Relaxed structures from a DFT study of CH3C(C)(CH2)NH2 adsorbed on Pt(111)

They can include metastable forms and reference structures, such as a clean host or a free molecule. Learned potentials proposed many of the starting structures, and made any amorphous part.

A slab (C4H7NPt76), relaxed in rev-vdW-DF2 with the first 38 atoms held:
88
Lattice="12.1874 0 0 -6.0937 10.5546 0 0 0 25" pbc="T T F"
Pt 0 0 6
Pt 4.811 0.555 6
Pt 9.622 1.111 6
Pt 2.245 1.667 6
Pt 7.056 2.222 6
Pt -0.321 2.777 6
Pt 4.49 3.333 6
Pt 9.301 3.889 6
Pt 1.924 4.444 6
Pt 6.735 5 6
Pt -0.641 5.555 6
Pt 4.169 6.111 6
Pt -3.207 6.666 6
Pt 1.604 7.222 6
Pt 6.414 7.777 6
Pt -0.962 8.333 6
Pt 3.849 8.888 6
Pt -3.528 9.444 6
Pt 1.283 9.999 6
Pt 3.207 0.37 8.283
Pt 8.018 0.926 8.283
Pt 0.641 1.481 8.283
Pt 5.452 2.037 8.283
Pt 10.263 2.592 8.283
Pt 2.886 3.148 8.283
Pt 7.697 3.703 8.283
Pt 0.321 4.259 8.283
Pt 5.132 4.814 8.283
Pt -2.245 5.37 8.283
Pt 2.566 5.925 8.283
Pt 7.377 6.481 8.283
Pt 0 7.036 8.283
Pt 4.811 7.592 8.283
Pt -2.566 8.147 8.283
Pt 2.245 8.703 8.283
Pt -5.132 9.258 8.283
Pt -0.321 9.814 8.283
Pt 4.49 10.369 8.283
Pt 11.216 1.286 10.539
Pt 8.656 2.413 10.532
Pt 1.284 2.963 10.52
Pt 6.097 3.535 10.536
Pt -1.281 4.072 10.528
Pt 3.526 4.656 10.527
Pt 8.34 5.199 10.527
Pt 0.961 5.756 10.538
Pt 5.779 6.326 10.536
Pt -1.598 6.859 10.525
Pt 3.205 7.432 10.536
Pt 5.437 9.092 10.548
Pt 1.633 0.164 10.61
Pt 6.406 0.744 10.6
Pt 3.864 1.867 10.559
Pt -4.151 7.999 10.577
Pt 0.652 8.544 10.554
Pt -1.901 9.652 10.591
Pt 2.836 10.197 10.595
Pt 2.202 1.765 12.823
Pt 7.093 2.326 12.822
Pt -0.325 2.785 12.826
Pt 4.49 3.498 12.818
Pt 9.312 3.907 12.828
Pt 1.928 4.484 12.835
Pt 6.742 5.078 12.832
Pt -0.633 5.51 12.829
Pt 4.182 6.202 12.838
Pt -3.204 6.653 12.818
Pt 1.652 7.21 12.835
Pt 6.422 7.829 12.839
Pt -0.941 8.184 12.812
Pt -0.021 0.039 12.853
Pt 9.598 1.137 12.851
Pt 3.836 8.941 12.858
Pt 4.768 0.814 12.966
Pt -3.485 9.508 12.97
Pt 1.269 10.026 13.087
C -0.524 9.717 13.941
N -2.694 9.381 15.031
C 4.643 0.927 15.061
H -2.673 8.372 15.228
C -1.307 9.977 15.236
H 3.693 1.365 15.395
H 5.505 1.485 15.442
H -3.355 9.824 15.681
H -0.574 8.365 16.482
C -0.675 9.461 16.518
H 0.331 9.89 16.627
H -1.275 9.743 17.397

A slab (C4H7NPt76), relaxed in rev-vdW-DF2 with the first 38 atoms held:
88
Lattice="12.1874 0 0 -6.0937 10.5546 0 0 0 25" pbc="T T F"
Pt 0 0 6
Pt 4.811 0.555 6
Pt 9.622 1.111 6
Pt 2.245 1.667 6
Pt 7.056 2.222 6
Pt -0.321 2.777 6
Pt 4.49 3.333 6
Pt 9.301 3.889 6
Pt 1.924 4.444 6
Pt 6.735 5 6
Pt -0.641 5.555 6
Pt 4.169 6.111 6
Pt -3.207 6.666 6
Pt 1.604 7.222 6
Pt 6.414 7.777 6
Pt -0.962 8.333 6
Pt 3.849 8.888 6
Pt -3.528 9.444 6
Pt 1.283 9.999 6
Pt 3.207 0.37 8.283
Pt 8.018 0.926 8.283
Pt 0.641 1.481 8.283
Pt 5.452 2.037 8.283
Pt 10.263 2.592 8.283
Pt 2.886 3.148 8.283
Pt 7.697 3.703 8.283
Pt 0.321 4.259 8.283
Pt 5.132 4.814 8.283
Pt -2.245 5.37 8.283
Pt 2.566 5.925 8.283
Pt 7.377 6.481 8.283
Pt 0 7.036 8.283
Pt 4.811 7.592 8.283
Pt -2.566 8.147 8.283
Pt 2.245 8.703 8.283
Pt -5.132 9.258 8.283
Pt -0.321 9.814 8.283
Pt 4.49 10.369 8.283
Pt 6.404 0.748 10.537
Pt 8.661 2.411 10.537
Pt 6.08 3.52 10.532
Pt 3.52 4.636 10.536
Pt 8.342 5.183 10.531
Pt 0.96 5.74 10.537
Pt 5.771 6.311 10.533
Pt -1.604 6.847 10.534
Pt 3.212 7.423 10.538
Pt -4.171 7.968 10.538
Pt 0.639 8.525 10.534
Pt -1.931 9.635 10.536
Pt 2.891 10.197 10.537
Pt 1.599 0.197 10.57
Pt 11.242 1.311 10.601
Pt 3.817 1.857 10.558
Pt 1.267 2.956 10.604
Pt -1.264 4.05 10.588
Pt 5.462 9.107 10.561
Pt 4.824 0.57 12.836
Pt 9.575 1.126 12.828
Pt 7.042 2.25 12.832
Pt 4.492 3.356 12.835
Pt 9.249 3.93 12.83
Pt 1.941 4.51 12.825
Pt 6.717 5.019 12.822
Pt -0.653 5.626 12.829
Pt 4.171 6.136 12.829
Pt -3.214 6.678 12.836
Pt 1.599 7.259 12.83
Pt 6.412 7.776 12.832
Pt -0.954 8.367 12.832
Pt 3.84 8.907 12.835
Pt -3.494 9.411 12.832
Pt 1.278 10.017 12.829
Pt 2.322 1.681 12.948
Pt 6.077 10.495 12.948
Pt -0.406 2.909 13.093
C 0.694 1.428 14.037
C -0.466 2.983 15.205
C 0.399 1.746 15.506
H -1.509 2.884 15.528
H -0.021 3.934 15.518
H 10.973 0.468 15.622
H 2.244 2.846 15.832
N -0.382 0.714 16.171
C 1.657 2.049 16.311
H -5.924 10.413 16.291
H 2.292 1.153 16.384
H 1.367 2.366 17.323

A slab (C4H7NPt76), relaxed in rev-vdW-DF2 with the first 38 atoms held:
88
Lattice="12.1874 0 0 -6.0937 10.5546 0 0 0 25" pbc="T T F"
Pt 0 0 6
Pt 4.811 0.555 6
Pt 9.622 1.111 6
Pt 2.245 1.667 6
Pt 7.056 2.222 6
Pt -0.321 2.777 6
Pt 4.49 3.333 6
Pt 9.301 3.889 6
Pt 1.924 4.444 6
Pt 6.735 5 6
Pt -0.641 5.555 6
Pt 4.169 6.111 6
Pt -3.207 6.666 6
Pt 1.604 7.222 6
Pt 6.414 7.777 6
Pt -0.962 8.333 6
Pt 3.849 8.888 6
Pt -3.528 9.444 6
Pt 1.283 9.999 6
Pt 3.207 0.37 8.283
Pt 8.018 0.926 8.283
Pt 0.641 1.481 8.283
Pt 5.452 2.037 8.283
Pt 10.263 2.592 8.283
Pt 2.886 3.148 8.283
Pt 7.697 3.703 8.283
Pt 0.321 4.259 8.283
Pt 5.132 4.814 8.283
Pt -2.245 5.37 8.283
Pt 2.566 5.925 8.283
Pt 7.377 6.481 8.283
Pt 0 7.036 8.283
Pt 4.811 7.592 8.283
Pt -2.566 8.147 8.283
Pt 2.245 8.703 8.283
Pt -5.132 9.258 8.283
Pt -0.321 9.814 8.283
Pt 4.49 10.369 8.283
Pt 6.403 0.747 10.544
Pt 11.235 1.274 10.526
Pt 3.863 1.849 10.549
Pt 8.661 2.396 10.529
Pt 1.3 2.929 10.537
Pt -1.272 4.05 10.534
Pt 3.552 4.612 10.537
Pt 0.988 5.72 10.524
Pt 3.223 7.392 10.538
Pt 0.639 8.509 10.517
Pt 5.459 9.055 10.526
Pt 2.882 10.173 10.525
Pt 1.629 0.137 10.585
Pt 6.129 3.55 10.592
Pt 8.35 5.189 10.602
Pt 5.798 6.273 10.561
Pt -1.594 6.826 10.552
Pt -4.151 7.935 10.61
Pt -1.955 9.614 10.596
Pt 12.168 0.011 12.819
Pt 4.82 0.545 12.849
Pt 9.619 1.084 12.831
Pt 2.263 1.626 12.848
Pt 7.076 2.222 12.847
Pt -0.278 2.73 12.837
Pt 9.363 3.786 12.83
Pt 1.977 4.387 12.83
Pt -0.516 5.462 12.812
Pt 4.123 6.078 12.83
Pt 1.616 7.203 12.828
Pt 6.267 7.845 12.83
Pt -0.886 8.346 12.815
Pt 3.793 8.903 12.83
Pt 1.28 9.994 12.823
Pt 4.524 3.311 12.851
Pt -2.995 6.579 12.925
Pt 6.744 4.977 13.084
Pt -3.546 9.379 13.068
C 7.364 6.682 13.931
C -3.963 8.767 15.033
N -2.831 6.6 15.07
C 8.005 7.238 15.212
H -4.867 9.304 15.348
H -2.788 5.634 15.413
H -2.047 7.155 15.431
H -3.112 9.099 15.653
C 7.296 6.886 16.509
H 6.277 7.301 16.491
H 7.215 5.794 16.621
H 7.833 7.305 17.374

A slab (C4H7NPt76), relaxed in rev-vdW-DF2 with the first 38 atoms held:
88
Lattice="12.1874 0 0 -6.0937 10.5546 0 0 0 25" pbc="T T F"
Pt 0 0 6
Pt 4.811 0.555 6
Pt 9.622 1.111 6
Pt 2.245 1.667 6
Pt 7.056 2.222 6
Pt -0.321 2.777 6
Pt 4.49 3.333 6
Pt 9.301 3.889 6
Pt 1.924 4.444 6
Pt 6.735 5 6
Pt -0.641 5.555 6
Pt 4.169 6.111 6
Pt -3.207 6.666 6
Pt 1.604 7.222 6
Pt 6.414 7.777 6
Pt -0.962 8.333 6
Pt 3.849 8.888 6
Pt -3.528 9.444 6
Pt 1.283 9.999 6
Pt 3.207 0.37 8.283
Pt 8.018 0.926 8.283
Pt 0.641 1.481 8.283
Pt 5.452 2.037 8.283
Pt 10.263 2.592 8.283
Pt 2.886 3.148 8.283
Pt 7.697 3.703 8.283
Pt 0.321 4.259 8.283
Pt 5.132 4.814 8.283
Pt -2.245 5.37 8.283
Pt 2.566 5.925 8.283
Pt 7.377 6.481 8.283
Pt 0 7.036 8.283
Pt 4.811 7.592 8.283
Pt -2.566 8.147 8.283
Pt 2.245 8.703 8.283
Pt -5.132 9.258 8.283
Pt -0.321 9.814 8.283
Pt 4.49 10.369 8.283
Pt 1.567 0.205 10.543
Pt 6.402 0.736 10.519
Pt 3.834 1.859 10.532
Pt 1.276 2.983 10.525
Pt 6.095 3.525 10.544
Pt 3.541 4.653 10.537
Pt 0.986 5.766 10.525
Pt -1.601 6.867 10.532
Pt 3.243 7.433 10.54
Pt -4.183 7.977 10.531
Pt 0.655 8.536 10.528
Pt 5.446 9.086 10.542
Pt -1.944 9.637 10.533
Pt 11.181 1.323 10.592
Pt 8.666 2.432 10.595
Pt -1.288 4.102 10.56
Pt 8.343 5.182 10.585
Pt 5.819 6.265 10.633
Pt 2.896 10.231 10.582
Pt 4.743 0.561 12.836
Pt 2.227 1.698 12.831
Pt 6.911 2.178 12.795
Pt -0.245 2.832 12.827
Pt 4.433 3.365 12.823
Pt 1.949 4.503 12.837
Pt -0.539 5.66 12.809
Pt -3.205 6.776 12.802
Pt 1.654 7.29 12.827
Pt -0.962 8.384 12.823
Pt -3.559 9.494 12.832
Pt 1.258 9.994 12.83
Pt 12.147 0.064 12.858
Pt 4.16 6.166 12.862
Pt 6.398 7.865 12.858
Pt 3.848 8.968 12.861
Pt 9.464 4.066 12.967
Pt 6.709 5.057 12.979
Pt 9.584 1.204 13.113
C 8.403 2.592 13.964
N 7.031 4.308 15.035
C 9.473 4.282 15.059
C 8.238 3.411 15.249
H 6.168 3.784 15.231
H -2.815 5.331 15.369
H -1.803 3.825 15.459
H 7.079 5.104 15.682
H 7.213 1.983 16.515
C 8.113 2.618 16.539
H 8.988 1.963 16.65
H 8.061 3.288 17.411

A slab (C4H7NPt76), relaxed in rev-vdW-DF2 with the first 38 atoms held:
88
Lattice="12.1874 0 0 -6.0937 10.5546 0 0 0 25" pbc="T T F"
Pt 0 0 6
Pt 4.811 0.555 6
Pt 9.622 1.111 6
Pt 2.245 1.667 6
Pt 7.056 2.222 6
Pt -0.321 2.777 6
Pt 4.49 3.333 6
Pt 9.301 3.889 6
Pt 1.924 4.444 6
Pt 6.735 5 6
Pt -0.641 5.555 6
Pt 4.169 6.111 6
Pt -3.207 6.666 6
Pt 1.604 7.222 6
Pt 6.414 7.777 6
Pt -0.962 8.333 6
Pt 3.849 8.888 6
Pt -3.528 9.444 6
Pt 1.283 9.999 6
Pt 3.207 0.37 8.283
Pt 8.018 0.926 8.283
Pt 0.641 1.481 8.283
Pt 5.452 2.037 8.283
Pt 10.263 2.592 8.283
Pt 2.886 3.148 8.283
Pt 7.697 3.703 8.283
Pt 0.321 4.259 8.283
Pt 5.132 4.814 8.283
Pt -2.245 5.37 8.283
Pt 2.566 5.925 8.283
Pt 7.377 6.481 8.283
Pt 0 7.036 8.283
Pt 4.811 7.592 8.283
Pt -2.566 8.147 8.283
Pt 2.245 8.703 8.283
Pt -5.132 9.258 8.283
Pt -0.321 9.814 8.283
Pt 4.49 10.369 8.283
Pt 1.599 0.193 10.537
Pt 3.855 1.856 10.541
Pt 1.28 2.967 10.529
Pt 3.541 4.628 10.537
Pt 0.965 5.739 10.534
Pt 5.786 6.29 10.53
Pt -1.601 6.853 10.539
Pt 3.219 7.409 10.536
Pt -4.165 7.963 10.533
Pt 0.649 8.521 10.531
Pt 5.455 9.078 10.541
Pt -1.919 9.637 10.539
Pt 6.427 0.751 10.554
Pt 11.21 1.302 10.563
Pt 8.67 2.422 10.595
Pt 6.113 3.506 10.563
Pt -1.302 4.074 10.586
Pt 8.356 5.169 10.586
Pt 2.894 10.198 10.556
Pt 0.024 0.009 12.845
Pt 4.804 0.565 12.84
Pt 2.265 1.682 12.833
Pt -0.255 2.794 12.826
Pt 4.491 3.356 12.847
Pt 1.945 4.466 12.832
Pt 6.712 5.054 12.832
Pt -0.597 5.595 12.825
Pt 4.179 6.122 12.836
Pt -3.205 6.729 12.827
Pt 1.637 7.23 12.827
Pt 6.425 7.803 12.834
Pt -0.957 8.351 12.829
Pt 3.864 8.882 12.841
Pt -3.523 9.476 12.828
Pt 1.271 9.963 12.827
Pt 9.668 1.069 12.935
Pt 7.006 2.217 12.934
Pt 9.356 4.007 13.089
C 8.627 2.318 14.05
C 9.379 4.116 15.201
C 8.756 2.741 15.515
H -1.765 4.223 15.519
H 8.758 4.962 15.516
H 6.832 3.47 15.638
H 10.647 1.717 15.829
N 7.476 2.889 16.188
C 9.666 1.818 16.316
H 7.026 1.979 16.324
H 9.22 0.814 16.398
H 9.799 2.234 17.325
